DFT results

r²SCAN run on Y4ZnPSe2 (P2/m) finished: states at the Fermi level per eV per atom of its element (Y 4d) = 0.84, states at the Fermi level per eV per atom of its element (Zn 3d) = 0.011, states at the Fermi level per eV per atom of its element (P 3p) = 0.12, states at the Fermi level per eV per atom of its element (Se 4p) = 0.10
r2SCAN+rVV10 run on Ir1 La4 S1 Te2 (P2/m) finished: mean Bader charge (La) = 1.55 e, mean Bader charge (Ir) = -2.10 e, mean Bader charge (Te) = -1.30 e, mean Bader charge (S) = -1.49 e
r2SCAN+rVV10 shifted to the HSE06 gap run on C₇H₃Cl₂N (C2/m) finished: refractive index at 589 nm (at 26° from c) = 1.54, refractive index at 589 nm (along b) = 2.07, refractive index at 589 nm (at 15° from a) = 2.07
r²SCAN run on Bi1 Pd15 Y4 (P4/mmm) finished: mean Bader charge (Y) = 1.74 e, mean Bader charge (Pd) = -0.51 e, mean Bader charge (Bi) = 0.70 e
r2SCAN+SOC run on O12 Rb4 Sn1 U3 (Im-3m) finished: valence spin splitting = 0.00 meV, valence spin splitting coefficient α = 0.00 eV Å, conduction spin splitting = 0.00 meV, conduction spin splitting coefficient α = 0.00 eV Å
r2SCAN+rVV10 run on S1 Se5 Sn6 (C2/m) (remark: metallic, and in good metals electrons carry most of the heat) finished: bulk over shear modulus = 1.73, longitudinal sound speed = 4.07 km/s, transverse sound speed = 2.32 km/s, mean sound speed = 2.58 km/s, Debye temperature = 258 K, minimum lattice thermal conductivity = 0.55 W/(m K)
r²SCAN run on Cu3 Mg2 Sc2 (R-3m) finished: interband ε2 (0.5 eV) = 86, interband ε2 (0.75 eV) = 58, interband ε2 (1 eV) = 47, interband ε2 (1.25 eV) = 30, interband ε2 (1.5 eV) = 17, interband ε2 (2 eV) = 12
r2SCAN+U shifted to the HSE06 gap run on Br7 Ce2 Cs1 (Pnma) finished: refractive index at 589 nm (along a) = 1.74, refractive index at 589 nm (along b) = 1.77, refractive index at 589 nm (along c) = 1.77
r²SCAN run on double perovskite Rb₂KScF₆ (Fm-3m) finished: gap slope with pressure = 136 meV/GPa, computed gap slope with log volume = -5.36 eV, computed least direct gap slope with log volume = -5.36 eV, hydrostatic bulk modulus = 39.5 GPa
r²SCAN run on Zr2Cu5Zn5 (Pmmm) finished: absorption of a small sphere in water (400 to 700 nm) = 20 μm²/μm³, absorption of a small sphere in water (700 to 1350 nm) = 4.6 μm²/μm³
HSE06 run on Br6 Cs1 H1 Pu1 (P1) finished: computed band gap = 2.04 eV
r²SCAN run on holmium hydroxide (P6₃/m) finished: electron mass (in the ab plane) = 0.61 m_e, electron mass (along c) = 0.55 m_e
r²SCAN run on Ga4 La1 Ru1 (Cmcm) finished: mean Bader charge (La) = 1.41 e, mean Bader charge (Ru) = -0.97 e, mean Bader charge (Ga) = -0.11 e
r²SCAN run on Ag1 Ga2 Sr1 (R-3m) finished: formation energy = -0.35 eV per atom
r2SCAN+rVV10 shifted to the HSE06 gap run on C18H17BrO4 (P-1) finished: refractive index at 589 nm (at 54° from a) = 1.57, refractive index at 589 nm (at 35° from c) = 1.93, refractive index at 589 nm (at 40° from a) = 2.53
r²SCAN run on Al3 Hf2 Mo1 (R-3m) finished: states at the Fermi level per eV per atom of its element (Hf 5d) = 1.01, states at the Fermi level per eV per atom of its element (Mo 4d) = 0.76, states at the Fermi level per eV per atom of its element (Al 3p) = 0.18
r²SCAN run on Ga1 Mn1 Pd2 (I4/mmm) finished: mean Bader charge (Pd) = -0.68 e, mean Bader charge (Mn) = 0.90 e, mean Bader charge (Ga) = 0.45 e
r²SCAN run on Cr1 O6 Pb1 Pt1 (P-31c) finished: electron effective mass = 5.30 electron masses
r2SCAN+rVV10 run on Bi2 Sb1 Sn4 (R-3m) finished: formation energy = 0.05 eV per atom
r²SCAN run on Ca2 Na3 Nb1 O6 (Fddd) finished: electron effective mass = 1.80 electron masses
r²SCAN run on K2NbOF5 (I4) finished: formation energy = -3.22 eV per atom
r2SCAN+U run on Cr4 F12 Fe1 (Immm) finished: largest spin moment within a sphere = 3.59 μB
r²SCAN run on Al7 La2 Pd1 (I4₁md) finished: bulk modulus = 82 GPa
r²SCAN run on Au1 Ga1 La1 (Imm2) finished: formation energy = -0.91 eV per atom